Simulation summary

| formula | space group | system | functional | result |
|---|---|---|---|---|
| Ge₂SbS₃ | P2₁/m, No. 11 | - | vdW-DF3-opt1 | density of states within about 0.4 eV of the Fermi energy 0.202 states/eV per atom |
| Ca2MgZnN | P4/mmm | - | r²SCAN | density of states within about 0.4 eV of the Fermi energy 0.545 states/eV per atom |
| CeRu₂P₂ | I4/mmm, No. 139 | S-for-P substitution, site fraction 1/10 | r2SCAN+D3(BJ)-ATM | density of states within about 0.4 eV of the Fermi energy 1.290 states/eV per atom |
| La₃Ru | Pnma, No. 62 | - | HISS | density of states within about 0.4 eV of the Fermi energy 0.787 states/eV per atom |
| Sc₂Hf₂Ir₃ | R-3m, No. 166 | Pd-for-Ir substitution (11-fold site), site fraction 1/21 | optB88-vdW | density of states within about 0.4 eV of the Fermi energy 0.429 states/eV per atom |
| Ca2Ni3GaGe4 | P-4m2 | neutral Ni-on-Ge antisite (site 2 of 3), 30-atom cell | vdW-DF3-opt2 | density of states within about 0.4 eV of the Fermi energy 0.507 states/eV per atom |
| Y₃Rh₂NiIn₃ | P31m, No. 157 | Sc-for-Y substitution, site fraction 1/9 | rev-vdW-DF2 | density of states within about 0.4 eV of the Fermi energy 0.655 states/eV per atom |
| Ca₃Mg₂Ag | P4/mmm, No. 123 | Mn-for-Mg substitution, site fraction 1/8 | GGA-PBEsol | density of states within about 0.4 eV of the Fermi energy 0.799 states/eV per atom; DOS spin polarization near EF -7.11 %; net spin magnetization integrated over the cell 4.107 μB; maximum spin magnetic moment on a single atom 4.266 μB |
| NiAlS₂ | I-42d, No. 122 | - | GGA-PBEsol | density of states within about 0.4 eV of the Fermi energy 0.600 states/eV per atom; DOS spin polarization near EF -49.42 %; maximum spin magnetic moment on a single atom 0.756 μB |
| Pd5SnSe | P4/mmm | - | LDA | density of states within about 0.4 eV of the Fermi energy 0.587 states/eV per atom |
| Ba₂Ag₄InSn₃ | C222, No. 21 | - | GGA-PBEsol | density of states within about 0.4 eV of the Fermi energy 0.498 states/eV per atom |
| Mg₂La₃In | C2/m, No. 12 | - | HISS | density of states within about 0.4 eV of the Fermi energy 0.783 states/eV per atom |
| NbPd2 | Fmmm | - | LDA | density of states within about 0.4 eV of the Fermi energy 0.704 states/eV per atom |
| TaRuPd2 | P4/mmm | - | optB88-vdW | density of states within about 0.4 eV of the Fermi energy 0.676 states/eV per atom |
| RuIr₆Ga | P4/mmm, No. 123 | Zn-for-Ga substitution, site fraction 1/4 | r2SCAN+SOC | density of states within about 0.4 eV of the Fermi energy 0.700 states/eV per atom |
| SrPd3Si | P4/nmm | neutral Sr vacancy, 40-atom cell | LDA | density of states within about 0.4 eV of the Fermi energy 0.422 states/eV per atom |